Compound	Method	Remark	Adsorption energy from the free atom (negative if bound) [eV]
single Zn atom adsorbed on Ta(100)	PBEsol	the same calculation in r2SCAN+rVV10 missed its lab check on metal adatoms	-1.807
single Ge adatom on clean AlN(10-10)	r²SCAN+rVV10	not checked against measurements	-2.984
adsorbed Al monomer on TiN(111) precovered with one monolayer of F in the positions of the next N atoms	r²SCAN+rVV10	this method missed its lab check on metal adatoms; the adatom is metastable, as it's lower once it enters or rearranges the surface; an idealized termination	-1.073
single Si adatom on clean ZrN(100)	RPBE	not checked against measurements; the program warned about an electronic state	-4.257
adsorbed Sn monomer on Si(100)-(2×1) with one H at each end of every surface dimer	PBEsol	the same calculation in r2SCAN+rVV10 missed its lab check on metal adatoms	-2.287
a single Zn adatom on Al(100)	PBEsol	the same calculation in r2SCAN+rVV10 missed its lab check on metal adatoms	-1.432
single Ge adatom on a clean WC(0001) slab terminated by W	r²SCAN+rVV10	not checked against measurements	-4.714
isolated Co(ads) on biaxially strained Au(111) (ε = −3%, compressive)	RPBE	the same calculation in r2SCAN+rVV10 missed its lab check on metal adatoms	-2.308